rock-salt thorium monocarbide (Fm-3m) by r2SCAN -> crystal density 10.51 g/cc, signed distance to the hull of all other phases (positive above) -2 meV atom⁻¹, atomization energy per atom 7.19 eV/atom, DOS at the Fermi level 0.40 per eV per atom [experimental value: density = 10.67 g/cm³ (NaCl type, X-ray density), cohesive energy = 1435 kJ/mol (heats of formation)]
Hf3BN2 (Immm) by LDA -> crystal density 13.45 g/cc, signed distance to the hull of all other phases (positive above) 47 meV atom⁻¹, DOS at the Fermi level 0.23 per eV per atom
TiSi17N24 (Pm) by r2SCAN -> crystal density 3.22 g/cc, signed distance to the hull of all other phases (positive above) 26 meV atom⁻¹, atomization energy per atom 6.02 eV/atom
Sn2AgAs3 (Cc) by r2SCAN -> crystal density 5.68 g/cc, signed distance to the hull of all other phases (positive above) 10 meV atom⁻¹, atomization energy per atom 3.04 eV/atom, DOS at the Fermi level 0.02 per eV per atom